## bare monoclinic HfO2(-111)
r2SCAN+rVV10 results
remark: a thin slab's edges, which may be those of its other face
valence band maximum relative to the vacuum level: -6.84 eV
conduction band minimum relative to the vacuum level: -2.35 eV

## chlorinated α-Al2O3(0001), with 5.1 terminal Cl and 5.1 bridging OH per nm²
HSE06//r2SCAN+rVV10 results
remark: a thin slab's edges, which may be those of its other face
valence band maximum relative to the vacuum level: -9.45 eV
conduction band minimum relative to the vacuum level: -2.57 eV

## Si(100)-(2×1), with one F on each dimer atom
HSE06//r2SCAN+rVV10 results
remark: a thin slab's edges, which may be those of its other face
valence band maximum relative to the vacuum level: -7.05 eV
conduction band minimum relative to the vacuum level: -5.41 eV

## bare Ge(100), with buckled dimers (p(2×2))
r2SCAN+rVV10 results
remark: a thin slab's edges, which may be those of its other face
valence band maximum relative to the vacuum level: -4.95 eV
conduction band minimum relative to the vacuum level: -4.65 eV